* SnSi5 (space group Imm2), at 1.5 GPa: BLYP lowest optical phonon at the zone centre (negative if imaginary) 97.06 cm⁻¹
* 2H-silicon carbide, under uniaxial strain of -1% in the [0001] direction: DFT-r2SCAN lowest optical phonon at the zone centre (negative if imaginary) 271.1 cm⁻¹
* Ti3SnPb2O9 (space group P4/mmm): MACE-MPA-0 (machine-learned potential) lowest optical phonon at the zone centre (negative if imaginary) -181.4 cm⁻¹
* antiperovskite InLa3N: DFT-PBEsol lowest optical phonon at the zone centre (negative if imaginary) 79.43 cm⁻¹
* ZnCdTe2 (space group P3m1), ε_biax = -1.6% in the (0001) plane: bond-order (force field) lowest optical phonon at the zone centre (negative if imaginary) 61.50 cm⁻¹
* K2ClI (space group P4/mmm): DFT-r2SCAN lowest optical phonon at the zone centre (negative if imaginary) 37.31 cm⁻¹, mean electronic relative permittivity 2.470, long-wavelength refractive index (mean over directions) 1.572, birefringence (extraordinary less ordinary index) -0.010
* wurtzite copper(I) iodide: PET-OMAD-S (machine-learned potential) lowest optical phonon at the zone centre (negative if imaginary) 38.85 cm⁻¹
* Ga4PAs2Sb (space group Pmm2): DFT-PBEsol lowest optical phonon at the zone centre (negative if imaginary) 55.34 cm⁻¹